| crystal | space group | case | lab value | functional | calculated VBM–CBM gap [eV] |
|---|---|---|---|---|---|
| MgBrI | P3m1 | sheet, 2 layers | - | PBE+D3(BJ) | 3.41 |
| InGaScAlO6 | Cm | - | - | revPBE | 2.57 |
| rock-salt NaF | - | - | band gap 11.5 eV | PBE | 6.33 |
| YScN2 (1 1 0) | P4/mmm | 11.8 Å film | - | HSE03 | 0.86 |
| CuGaSTe | Pm | sheet, 1 layer | - | LDA | 0.00 |
| In3Ga5Se8 | - | 2D form | - | PBE0@PBE | 3.31 |
| 4H-SiC | - | - | band gap 3.23 eV (4H, 300 K) | PBE0@PBE | 3.83 |
| Hf2ZrTiO8 | I-4 | - | - | PBE | 3.45 |